[r²SCAN+rVV10] BaPTe₃ [P2₁/c]: average QTAIM atomic volume of Ba = 29.1 Å3, average QTAIM atomic volume of P = 19.0 Å3, average QTAIM atomic volume of Te = 42.3 Å3
[r²SCAN] NiRh₄ [Immm]: average QTAIM atomic volume of Ni = 10.5 Å3, average QTAIM atomic volume of Rh = 13.9 Å3
[r²SCAN] ZrNi₂Ga₄ [Pnma]: average QTAIM atomic volume of Zr = 14.5 Å3, average QTAIM atomic volume of Ni = 14.3 Å3, average QTAIM atomic volume of Ga = 14.9 Å3
[r²SCAN] Mg3Ga4Ge2 [P-62m]: average QTAIM atomic volume of Mg = 7.0 Å3, average QTAIM atomic volume of Ga = 21.1 Å3, average QTAIM atomic volume of Ge = 31.1 Å3